Computed values

According to HSE03, the (010) surface of YScInN3 (Imm2) (4.7 Å film) has an EA of 2.03 eV.